WMoSe2Te2 [P3m1], +2.25% biaxial strain in the (0001) plane / PBE+D3(BJ) (remark: doubtful) / mean electronic relative permittivity: 15.98 / long-wavelength refractive index (mean over directions): 3.998
TiZrHf2O8 [I-4], ε_biax = -2.4% in the (100) plane / HSE06 / calculated smallest direct gap: 5.254 eV
AlInO3 [I4/mcm] / MACE-MPA-0 (machine-learned potential) (remark: without LO-TO splitting) / highest zone-center phonon frequency: 818 cm⁻¹
Al2NP [P-6m2] / HSE06 / calculated band gap: 1.50 eV